Formula & Space group & Case & Functional & Remark & Result \\
\hline
Hf2AgS4 & Fd-3m & - & PET-MAD-S 1.6 (machine-learned potential) & - & energy of formation -1.47 eV per atom \\
Pb3 S2 Se1 & P21/m & (010) facet, 8.4 Å thick film & HSE06 hybrid DFT & - & ionization potential 4.99 eV \\
Cd7HgS7Se & Cm & neutral S vacancy (site 4 of 5), 32-atom cell & GW (G0W0 from r2SCAN) & - & calculated widest gap near the Fermi level 2.003 eV; calculated gap between filled and empty levels 2.003 eV \\
Nb2 Pd1 S4 & P-1 & - & DFT (PBEsol) & - & volume 16.9 Å³ per atom \\
As2 Rb2 Sn1 & Ibam & point defect Ge_As, sublattice concentration 1/12 & DFT (PBEsol) & - & net spin moment of the cell 1 μB; largest spin moment on one atom 0.311 μB \\
Bi3 Pd12 Pt1 & P4/mmm & point defect Pt_Pd× (site 3 of 5), 32-atom supercell & r2SCAN meta-GGA & - & density of states within about 0.4 eV of the Fermi level 0.710 states/eV per atom \\
Cu1 Ga2 Sc1 & P4/mmm & point defect Lu_Sc, sublattice concentration 1/8 & DFT (PBEsol) & - & density of states within about 0.4 eV of the Fermi level 0.490 states/eV per atom \\
Al5 Rh1 Y1 & P4/mmm & point defect Al_Y×, 56 atoms per supercell, pure elements as reference & DFT (PBEsol) & doubtful & defect formation energy 3.17 eV \\
Cd1 Mg3 O7 Zn3 & Cm & point defect Va_Mg× (site 1 of 3), 28 atoms per supercell, pure elements as reference & DFT (PBEsol) & doubtful & defect formation energy 8.16 eV \\
O1 Sb1 Y1 Zn1 & P4/nmm & - & DFT (PBEsol) & - & calculated smallest direct gap 0.512 eV \\
Na1 S1 Sb1 Se1 & P2/m & - & LAK & - & median energy of the optical transitions 3.950 eV \\
Al3 Ir1 Ru2 Sc3 & P-62m & (10-10) facet, 5.9 Å thick film & HSE06 hybrid DFT & doubtful: it includes the strain energy of another functional's geometry & surface energy 1.75 J/m² \\
Pd5AgZn4 & P4/mmm & neutral Zn vacancy (site 2 of 2), 40-atom cell & r2SCAN+SOC & - & density of states within about 0.4 eV of the Fermi level 0.255 states/eV per atom \\
Cl2 Cs2 F4 Hf1 & C2/m & point defect Va_F×, 36-atom supercell & HSE06 hybrid DFT & - & mean outward shift of the defect site's first shell of neighbours 0.223 Å; largest shift of a host atom 0.475 Å \\
Ga2 Y3 Zn1 & P4/mmm & - & DFT (PBEsol) & - & energy of formation -0.56 eV per atom \\
CoSn2 & I4/mcm & Al substituting for Co, 1 in 8 & DFT (PBEsol) & - & density of states within about 0.4 eV of the Fermi level 0.553 states/eV per atom \\
TaAu4 & I4/mmm & - & r2SCAN+D3(BJ)-ATM & - & volume 17.3 Å³ per atom \\
Co2 Pt1 Rh1 & P4/mmm & point defect H_i×, 32-atom supercell & r2SCAN meta-GGA & - & density of states within about 0.4 eV of the Fermi level 0.803 states/eV per atom; spin polarisation near the Fermi level -54.09 %; net spin moment of the cell 43.52 μB; largest spin moment on one atom 2.193 μB \\
HfTa2NbC4 & Pmm2 & neutral Hf vacancy, 32-atom cell, from the pure elements & SOGGA & doubtful: it includes the strain energy of another functional's geometry & defect formation energy 6.54 eV \\
Al1 Co4 Ti5 & P4/mmm & (101) facet, 5.7 Å thick film & r2SCAN meta-GGA & doubtful & density of states within about 0.2 eV of the Fermi level 0.750 states/eV per atom; spin polarisation near the Fermi level 20.50 %; largest spin moment on one atom 1.441 μB \\
Pd3 Se1 Te3 & Cm & - & rVV10 & - & density of states within about 0.4 eV of the Fermi level 0.483 states/eV per atom; energy of mixing from Pd3Te4 and Pd3Se4 in the R-3m structure 4.291 meV/atom \\
Mo1 Pt2 & Immm & (100) facet, 8.2 Å thick film & HSEsol+SOC & - & density of states within about 0.2 eV of the Fermi level 0.486 states/eV per atom \\
Hf5Al11 & P4mm & neutral H interstitial, 32-atom cell & vdW-DF3-opt1 & - & density of states within about 0.4 eV of the Fermi level 0.355 states/eV per atom \\
NbSiC2 & Pmn21 & - & r2SCAN meta-GGA & - & density of states within about 0.4 eV of the Fermi level 0.415 states/eV per atom \\